Computed values

Task: estimate the r²SCAN result for a monoclinic Sr3RuO6(10-1) slab [P21/c].
Answer: specific surface energy 0.91 J/m^2

Q: What does r2SCAN+rVV10 give for a ternary skutterudite Ge3Ir2Se3(10-11) slab?
A: The specific surface energy is 1.22 J/m^2.